* reaction 4 MoOCl3(g) → Mo(s) + 3 MoCl4(g) + 2 O2(g): rev-vdW-DF2 (remark: this method missed its lab check, putting depositions too far uphill) reaction energy (electronic) 9.99 eV, ΔG_rxn (200 °C, each gas at 1 bar) 9.68 eV, ΔG_rxn (300 °C, each gas at 1 bar) 9.62 eV, ΔG_rxn (400 °C, each gas at 1 bar) 9.57 eV
* native cobalt oxide, modelled as wurtzite CoO(0001) with 5.7 bridging OH/nm², reaction O-H* + HfCl4 → O-HfCl3* + HCl, surface cell area 1.40 nm²: HSE06-D3(BJ)//r2SCAN+rVV10 (remark: r2SCAN+rVV10 missed its lab check on barriers; includes a rearrangement of the surface; other bonds change too; the products lie above the transition state; the saddle covers only an earlier part of the step; the saddle covers only part of the step) surface reaction barrier starting from the adsorbed state 0.60 eV
* amorphous InZnO_x (In/Zn = 1/2), H atom (neighbours Zn at 1.69 Å (which has 4 O), In at 2.06 Å (5 O); nearest O at 2.23 and 2.48 Å) with the most spin in its sphere at interstitial H (charge 0; as H on metal; nearest metals Zn at 1.7 Å, In at 2.1 Å, In at 2.5 Å, Zn at 2.9 Å and Zn at 3.0 Å): LAK on r2SCAN geometries (remark: a learned potential made the glass; the structure isn't a minimum in HSE06; this form is never the stable one in HSE06) A_iso(¹H) 614 MHz, smallest-magnitude principal value of the ¹H hyperfine tensor 612 MHz, ¹H A-tensor principal value (middle by absolute value) 613 MHz, principal ¹H hyperfine coupling constant of greatest magnitude 617 MHz
* the gas-phase ion-pair formation e⁻ + InH2Ph → InH2⁺ + Ph⁻ + e⁻: r2SCAN-D4//ωB97X-D3(BJ) (remark: not checked against measurements) thermodynamic threshold energy at 0 K 8.84 eV
* gas-phase dissociation Hguan⁺ → (CH3)2CHNHC(N(CH3)2)NC(CH3)2⁺ + H, parent molecule: N,N'-diisopropyl-N'',N''-dimethylguanidine: ωB97M-V//ωB97X-D3(BJ) (remark: not checked against measurements) dissociation energy at 0 K 0.80 eV
* wurtzite GaN with Y on 25% of the cation sites, stress-free, one quasi-random Ga36Y12N48 cell: DFT (r2SCAN) (remark: not checked against measurements) longitudinal acoustic velocity along c (open circuit) 6.82 km s⁻¹
* hexagonal Y2RhSi3 (space group P6_3/mmc, No. 194), r2SCAN-relaxed structure: r2SCAN + Boltzmann transport with a constant mean free path (remark: this method missed its lab check) initial slope dρ_H/dB of the ordinary Hall resistivity for B ∥ a at 295 K (negative if electron-like) 1.43 ×10⁻¹⁰ m³/C, ordinary part of the weak-field Hall coefficient at 295 K for H//c (RH < 0 if electron-like) 20.9 ×10⁻¹⁰ m³/C, direction-averaged ordinary low-field Hall coefficient RH at 295 K (negative for electrons) 7.91 ×10⁻¹⁰ m³/C
* amorphous InZnO_x (In/Zn = 1/3), In atom (neighbours O at 2.03, 2.08, 2.09 and 2.11 Å; nearest metal Zn at 2.98 Å; 2.65 Å from the defect) at interstitial H (charge 0; as H on metal; nearest metals Zn at 1.7 Å, Zn at 1.9 Å, In at 2.1 Å, In at 2.7 Å and Zn at 3.1 Å): LAK on r2SCAN geometries (remark: a learned potential made the glass; the structure isn't a minimum in HSE06; the isotropic part lacks core polarization; this form is never the stable one in HSE06) isotropic hyperfine parameter a for In-115 -58.8 MHz, A_min(¹¹⁵In) (hyperfine principal value of smallest magnitude) -57.2 MHz, principal value of A(¹¹⁵In) with the second-largest magnitude -58.7 MHz, strongest principal hyperfine coupling to the indium-115 nucleus -60.4 MHz
* Pca2₁ HfO2 with Gd on 12.5% and Ta on 12.5% of the cation sites, stress-free, one Hf24Gd4Ta4O64 SQS, monodomain, 1 = long axis, 3 = polarization direction with fluorite as the nonpolar reference: DFT (r2SCAN) (remark: not checked against measurements) piezoelectric tensor component e33 -1.63 C/m², piezoelectric tensor component e31 -2.37 C/m², piezoelectric tensor component e32 -1.67 C/m², piezoelectric tensor component e15 -0.37 C/m², piezoelectric tensor component e24 0.71 C/m²
* elementary step NH* + O* → OH* + N* on NbSi2(10-12) with Si termination: harmonic transition-state theory on RPBE//rev-vdW-DF2 (remark: the surface itself rearranges) log10 of the site-normalized forward rate constant in s⁻¹ at unit coverages, 200 °C 3.3, log10 of the site-normalized forward rate constant in s⁻¹ at unit coverages, 300 °C 5.0, log10 of the site-normalized forward rate constant in s⁻¹ at unit coverages, 400 °C 6.2, log10 of the reverse rate constant in s⁻¹ at 300 °C, per site at unit coverages 11.0
* dissociation of adsorbed SiClF3 into SiClF2* and F* on Si-terminated NiSi2(111): r2SCAN+rVV10//rev-vdW-DF2 (remark: not checked against measurements) reaction energy relative to isolated adsorbed species, without coadsorbate interactions -0.72 eV
* interstitial H in amorphous In-Ga-Zn-O with an In:Ga:Zn atomic ratio of 1:1:4, number of atoms: 156, sample index: 4: DFT (r2SCAN) (remark: a learned potential made the glass; not checked against measurements; the RPA puts such levels lower in energy) depth of the (+1/-1) level below the conduction band edge with each charge state at its most stable site and only the hydride counted at -1 -0.66 eV, (+1/-1) charge transition level below the conduction band minimum, between the most stable site of each charge state -0.22 eV
* In-Ga-Zn oxide (amorphous, 3:1:2 metal atomic ratio), O atom (bonded to 1 Ga and 3 Zn at 1.85 to 2.08 Å), defect-free, melt-quenched sample 3: r2SCAN with semicore states (remark: such values missed their lab check; a learned potential made the glass) C_Q(¹⁷O) 2.02 MHz
* reactant complex of the gas-phase reaction MoCp2 + HOSiH2OSiH2OH → MoH(OSiH2OSiH2OH)Cp2, triplet; second reactant: a molecular model of a pair of neighbouring silanols; surface modeled: silica: r2SCAN-D4//ωB97X-D3(BJ) (remark: not checked against measurements) H − H(separated reactants) at 298 K -49.4 kJ mol⁻¹
* cubic RuAl (space group Pm-3m, No. 221), Al-site vacancy (V_{Al}): RPBE (remark: the same calculation in r2SCAN missed its lab check on diffusion in compounds; its lowest form is Ru vacancy plus Ru on Al's site; uses lower magnetic states in which it wasn't relaxed) diffusion barrier 2.54 eV, Q (formation plus migration), stoichiometric crystal at 300 °C 4.90 eV, transition-state energy referenced to the unreconstructed defect 1.80 eV
* dissociative electron attachment to gas-phase MgH(OH) yielding Mg(OH)⁻ + H: B2GP-PLYP-D3(BJ)//ωB97X-D3(BJ) (remark: not checked against measurements) thermodynamic threshold energy at 0 K 1.81 eV